Within DD-r2SCAN, Ag on Hf's site in monoclinic HfO2 (P21/c) (net spin 1 μB at charge 0 and 0 μB at charge -1) (remark: one charge is never the lowest (negative U); such values missed their lab check) is found to have a ΔE_rel at q = 0, initial geometry q = -1 of 1.31 eV, a Huang–Rhys factor on the q = 0 potential energy surface, starting from the q = -1 structure of 41, a 1D effective phonon energy ħΩ, charge 0, 0/-1 CCD of 27 meV, a ΔE_rel at q = -1, initial geometry q = 0 of 1.50 eV, a Huang–Rhys factor on the q = -1 potential energy surface, starting from the q = 0 structure of 45 and a 1D effective phonon energy ħΩ, charge -1, 0/-1 CCD of 29 meV.
Within r²SCAN, a Pt dopant on a Ga site in GaN (net spin moment: 3 μB for charge 0, 2 μB for charge -1) (remark: such values missed their lab check) is found to have a ΔE_rel at q = 0, initial geometry q = -1 of 0.65 eV, a Huang–Rhys factor on the q = 0 potential energy surface, starting from the q = -1 structure of 37, a 1D effective phonon energy ħΩ, charge 0, 0/-1 CCD of 14 meV, a ΔE_rel at q = -1, initial geometry q = 0 of 0.53 eV, a Huang–Rhys factor on the q = -1 potential energy surface, starting from the q = 0 structure of 26 and a 1D effective phonon energy ħΩ, charge -1, 0/-1 CCD of 16 meV.